First-principles data

When AgBO2 in C2/c is calculated with rVV10, the bulk modulus is 84 GPa.
We ran DFT-HSE06 on CuI in No. 216 (same cell size and shape as CuAt) and found that its computed smallest direct gap is 2.430 eV. Measurements on unstrained CuI (γ, F-43m) find a band gap of 3.1 eV (direct).
We ran rev-vdW-DF2 on 2H-WTe2 in P63/mmc and found that its volume is 25.7 Å³/atom.
When AlAsGaSb in No. 160 ([11-20]–[0001] shear strain: +1.5%) is calculated with DFT-r2SCAN, the energy relative to the unstrained cell is 0.614 meV/atom and the shear stress is 0.505 GPa.